{"formula": "wurtzite GaN", "sg": "P63mc", "case": "P on N's site next to interstitial F, charge 0, spin 1/2, about Cs symmetry, nucleus: Ga with 4 N at 1.96 to 1.98 Å, 3.18 Å from the atom with the most spin", "xc": "DD-PBE0 on HSE06 geometries", "remark": "this charge is never the stable one; rough, as it's sensitive to the k-mesh; the isotropic part lacks core polarization", "⁶⁹Ga isotropic hyperfine coupling [MHz]": -6.91, "⁶⁹Ga anisotropic hyperfine parameter b (A∥ = a + 2b) [MHz]": 0.41}